Simulation summary

rutile titanium dioxide in P42/mnm, tetragonal, biaxially strained by +3% in the (100) plane, cell otherwise fixed
functional: GFN1-xTB (tight binding)
frequency of the lowest Γ-point optical mode (negative values denote imaginary frequencies): -220.5 cm-1